{"compound": "C2H6Cu", "space_group": "P21/c", "method": "HSE06+D3(BJ)", "remark": "doubtful: it includes the strain energy of another functional's geometry", "enthalpy of formation [eV atom⁻¹]": 0.18}
{"compound": "monoclinic TiW2NiSi4", "space_group": "Pm, monoclinic", "method": "HSE06", "volume per atom [Å3/atom]": 13.6}
{"compound": "trigonal TiNb3O8", "space_group": "P-3m1, trigonal", "method": "rev-vdW-DF2", "reflectance (589 nm) [%]": 6.709, "index of refraction at 589 nm": 1.699, "extinction coefficient κ (λ = 589 nm)": 0.021, "index of refraction at 193 nm": 2.424, "extinction coefficient κ (λ = 193 nm)": 1.217}
{"compound": "trigonal Lu3Cu3SeS5", "space_group": "P31m, trigonal", "method": "HISS", "calculated VBM–CBM gap [eV]": 2.93}
{"compound": "tetragonal LaCoSn6", "space_group": "P4/mmm, tetragonal", "method": "r2SCAN", "lattice constant a [angstrom]": 4.461, "lattice parameter c [angstrom]": 10.57, "crystallographic density D_x [g cm⁻³]": 7.183, "mean distance to the closest neighbouring atom [angstrom]": 2.877, "minimum distance from Sn to its nearest neighbors [angstrom]": 2.707, "longest Sn bond length in the first coordination shell [angstrom]": 3.491}
{"compound": "cubic CaCo7O12", "space_group": "Im-3, cubic", "method": "PET-OMat-S (machine-learned potential)", "remark": "not the ground state", "B_0 [GPa]": 182}
{"compound": "tetragonal Rh8Cu", "space_group": "I4/mmm, tetragonal", "system": "in the Co8Cu lattice", "method": "PBEsol", "N(E) within ~0.2 eV of E_F [states/eV per atom]": 1.119}
{"compound": "monoclinic Ba2FeCuO4", "space_group": "C2/m, monoclinic", "system": "4.5 GPa", "method": "CHGNet 0.3.0 (machine-learned potential)", "remark": "doubtful: it relaxed to a cell whose proportions differ from the given one's by over 8%", "volume per atom [Å3/atom]": 16.4}
{"compound": "Mg2HfTiIr2Zn2", "space_group": "P-4m2", "method": "HSE06", "lowest optical phonon frequency at Γ (imaginary shown as negative) [cm^-1]": 62.14}
{"compound": "CaCrS2", "space_group": "P4/nmm", "method": "LDA", "volume per atom [Å3/atom]": 18.9}
{"compound": "orthorhombic ordered W0.75Mo0.25O3", "space_group": "Pmmm, orthorhombic", "system": "ε_biax = +1.6% in the (010) plane", "method": "PET-MAD-S 1.6 (machine-learned potential)", "strain energy E_s [meV per atom]": 8.258, "mean in-plane stress σ_∥ (positive = tensile) [GPa]": 5.997}
{"compound": "Mo3W5", "space_group": "Im-3m", "method": "TM", "remark": "doubtful: it includes the strain energy of another functional's geometry", "enthalpy of formation [eV atom⁻¹]": 0.00}
{"compound": "C7H8Cl2O4", "space_group": "C2", "system": "at 8 GPa", "method": "r²SCAN0", "calculated direct gap E_g,dir [eV]": 6.203}
{"compound": "monoclinic BClBrI", "space_group": "P21/m, monoclinic", "method": "HSE06+D3", "minimum distance from Cl to its nearest neighbors [angstrom]": 1.728, "longest Cl bond length in the first coordination shell [angstrom]": 1.728}
{"compound": "tetragonal Y2Mn3FeSi4", "space_group": "P-4m2, tetragonal", "method": "PBEsol", "volume per atom [Å3/atom]": 15.0}
{"compound": "orthorhombic YNi2Ga2", "space_group": "Fddd, orthorhombic", "method": "r2SCAN", "enthalpy of formation [eV atom⁻¹]": -0.56}
{"compound": "trigonal Cs2LiVI6", "space_group": "P-3m1, trigonal", "method": "PET-OMat-S (machine-learned potential)", "lowest optical phonon frequency at Γ (imaginary shown as negative) [cm^-1]": 17.90}
{"compound": "hexagonal PtNi5", "space_group": "P-62m, hexagonal", "method": "SevenNet-0 (machine-learned potential)", "lowest optical phonon frequency at Γ (imaginary shown as negative) [cm^-1]": 107.7}
{"compound": "PdPt2PTe", "space_group": "P21/m", "method": "r2SCAN", "enthalpy of formation [eV atom⁻¹]": -0.32}
{"compound": "orthorhombic UCo2Ni2Sn", "space_group": "Imm2, orthorhombic", "system": "+3.6% biaxial (100) strain at constant perpendicular cell length", "method": "PET-OMat-S (machine-learned potential)", "strain energy E_s [meV per atom]": 36.74, "mean in-plane stress σ_∥ (positive = tensile) [GPa]": 10.49}
{"compound": "tetragonal YRh2P2", "space_group": "P4/nmm, tetragonal", "system": "uniaxial [001] strain of +1%", "method": "PBEsol", "N(E) within ~0.2 eV of E_F [states/eV per atom]": 0.472, "strain energy E_s [meV per atom]": 0.661, "uniaxial stress (+ tensile, − compressive) [GPa]": 1.586}
{"compound": "triclinic C4H5N3Se5", "space_group": "P-1, triclinic", "method": "r²SCAN+D3(BJ)", "volume per atom [Å3/atom]": 15.9}
{"compound": "monoclinic Lu2ScAlO6", "space_group": "C2/m, monoclinic", "method": "WC", "enthalpy of formation [eV atom⁻¹]": -3.52}
{"compound": "La2Mo2C3", "space_group": "C2/m", "system": "+1.5% biaxial strain in the (100) plane", "method": "LAK", "remark": "doubtful: the average over energy may be far from the value at the Fermi level itself, and can even change the other way", "N(E) within ~0.2 eV of E_F [states/eV per atom]": 0.378}